First-principles data

According to HSE06 hybrid DFT, F on O's site next to Ti on Hf's site in HfO2 [Pca21] (charge +2, spin 1/2, on the O site with 3 Hf at a mean 2.10 Å, about C1 symmetry, nucleus: O with 1 Ti at 1.88 Å and 2 Hf at 2.26 to 2.51 Å, 2.23 Å from the atom with the most spin) (remark: the electron may be partly the host's own) has a principal component of A(¹⁷O) with the smallest absolute value of 10.4 MHz, a ¹⁷O principal hyperfine coupling constant (middle by magnitude) of 11.2 MHz, a ¹⁷O principal hyperfine coupling constant (largest in magnitude) of -175 MHz and a core correction A_1c to the ¹⁷O Fermi-contact hyperfine coupling of 54.5 MHz.

At the HSE06 hybrid DFT level, the C_O–Sc_Zr complex in baddeleyite (ZrO2) (charge +1, spin 1, on the O site with 3 Zr at a mean 2.09 Å, about C1 symmetry, nucleus: O with 1 C at 1.31 Å, 1 Sc at 2.18 Å and 2 Zr at 2.22 to 2.86 Å, 1.31 Å from the atom with the most spin) shows a principal component of A(¹⁷O) with the smallest absolute value of 10.3 MHz, a ¹⁷O principal hyperfine coupling constant (middle by magnitude) of -16.2 MHz, a ¹⁷O principal hyperfine coupling constant (largest in magnitude) of -32.5 MHz and a core correction A_1c to the ¹⁷O Fermi-contact hyperfine coupling of 18.3 MHz.